cubic GeSi64 [P-43m] by r2SCAN meta-GGA -> energy of formation 0.07 eV/atom
triclinic Sr23AgW7TcO48 [P-1] by r2SCANh -> computed band gap 1.67 eV
triclinic Hf3MoO9 [P-1] by r2SCAN meta-GGA -> energy of formation -3.22 eV/atom
tetragonal ZnAl2GeAs4 [I-42m] by r2SCAN+rVV10 -> energy of formation -0.40 eV/atom
CsNb3SnSb4 [P6/mmm] by r2SCAN+rVV10 -> net moment 0.00 μB/atom
cubic U3Ni3Bi4 [I-43d] by r2SCAN meta-GGA -> energy of formation -0.36 eV/atom
orthorhombic AgCu2TaSe4 [Pma2] by r2SCAN meta-GGA -> energy of formation -0.57 eV/atom
BiTe [C2/m] by r2SCAN meta-GGA -> net moment 0.00 μB/atom